Calculated properties

In diffusion along the Cu(111)/N-terminated TiN(111) coincidence interface, 4:3 coincidence cell, rotation angle 30°, TiN strained by -2.4% and -2.4% | GGA-PBEsol (remark: the same calculation in r2SCAN missed its lab check; an idealized interface) | diffusion barrier of the In_CuV_Cu pair along [-101]: 0.94 eV | diffusion barrier of the In_CuV_Cu pair along [1-21]: 0.94 eV